With WC, we obtain for the Co₂Al₅ (100) surface in C2/m (8.4 Å thick) a work function Φ of 4.2 eV. With PBEsol, we obtain for the PtInSn (010) surface in Pmmn (9.1 Å thick) a work function Φ of 4.5 eV. Calculations on the (10-10) surface of PdAu in R-3m (4.9 Å film) with PBEsol yield a work function Φ of 5.5 eV. Calculations on the TiP (112̄0) surface in P6₃/mmc (8.6 Å thick) with LDA yield a work function Φ of 4.5 eV.